{"compound": "sinoite (disilicon dinitride oxide)", "system": "N-vacancy pair (N_O–V_O), charge 0, spin 1/2, about Cs symmetry, nucleus: N with 2 Si at 1.69 Å, part of the defect and with the most spin", "method": "hybrid DFT (HSE06)", "smallest-magnitude principal value of the ¹⁴N hyperfine tensor [MHz]": -9.64, "¹⁴N principal hyperfine coupling constant (middle by magnitude) [MHz]": -11.2, "principal ¹⁴N hyperfine coupling constant of largest magnitude [MHz]": 103, "core-polarization contribution to the ¹⁴N isotropic hyperfine coupling constant [MHz]": -37.5}
{"compound": "wurtzite aluminium nitride", "system": "C-vacancy pair (C_N–V_Al), charge -1, spin 1/2, about Cs symmetry, nucleus: N with 3 Al at 1.87 to 1.89 Å, with the most spin", "method": "hybrid DFT (HSE06)", "remark": "this charge is never the stable one", "smallest-magnitude principal value of the ¹⁴N hyperfine tensor [MHz]": -5.95, "¹⁴N principal hyperfine coupling constant (middle by magnitude) [MHz]": -6.11, "principal ¹⁴N hyperfine coupling constant of largest magnitude [MHz]": 102, "core-polarization contribution to the ¹⁴N isotropic hyperfine coupling constant [MHz]": -35.9}